DFT results

## Rb2KNpCl6 [P21/c]
r2SCAN+U results
quadrupole coupling size (K): 0.473 MHz
highest NQR line (K): 0.267 MHz

## orthorhombic BaNi₂Ge [Pmmn, No. 59]
r2SCAN meta-GGA results
elastic constant (C44): 10.3 GPa
elastic constant (C55): 12.6 GPa
elastic constant (C66): 43.5 GPa

## tetragonal RbPaSeS₂ [P4/mmm, No. 123]
r2SCAN shifted to the HSE06 gap+SOC results
theoretical onset above band gap: 0.03 eV
onset of direct absorption at 10 per μm: 1.75 eV
direct absorption at 589 nm: 14 per μm
efficiency of an ideal solar cell 0.5 μm thick by direct absorption: 30.8 %

## tetragonal Rh₄AuGa₃ [P4/mmm, No. 123]
r2SCAN meta-GGA results
resistivity times mean free path along worst axis: 15.7 ×10⁻¹⁶ Ω m²

## orthorhombic ErPS [Pnma, No. 62]
r2SCAN meta-GGA results
elastic constant (C44): 47.8 GPa
elastic constant (C55): 48.7 GPa
elastic constant (C66): 51.7 GPa

## monoclinic RbTl₂TaBr₈ [P2/m, No. 10]
HSE06 hybrid DFT results
theoretical band gap: 1.7 eV

## rhombohedral Pt₃TeS₈ [R3̄m, No. 166]
r2SCAN+rVV10 results
mean Bader basin volume (Pt): 15.9 Å³
mean Bader basin volume (Te): 18.7 Å³
mean Bader basin volume (S): 23.2 Å³

## ZrGaSb [Fdd2]
r2SCAN meta-GGA results
nearest neighbours (Zr–Ga): 2.86 Å
nearest neighbours (Ga–Sb): 2.88 Å

## hexagonal TiTa₃B₈ [P6/mmm, No. 191]
r2SCAN meta-GGA results
colour CIELAB (L*): 85
colour CIELAB (a*): -3
colour CIELAB (b*): 9
colour CIELAB (C*): 9

## Sr2HfO4 [I41/acd]
r2SCAN shifted to the HSE06 gap results
refractive index at 589 nm (across c): 1.92
refractive index at 589 nm (along c): 1.96

## triclinic H₃BO₃
r2SCAN+rVV10 results
electron density of states mass: 0.57 m_e
effective density of conduction states at 300 K: 1.1e+19 per cm³
distance to the next conduction band: 2.21 eV
hole mass: 9.8 m_e
hole density of states mass: 17 m_e
effective density of valence states at 300 K: 1.7e+21 per cm³

## tetragonal Mg₃₀ZnNiO₃₂ [P4/mmm, No. 123]
r2SCAN+U results
quadrupole coupling size (Ni): 2.50 MHz
highest NQR line (Ni): 1.25 MHz